DFT results

With r2SCAN, we obtain for PtGa5 (I4/mcm) a Fermi-level density of states g(EF) in the presence of SOC of 0.13 per eV per atom.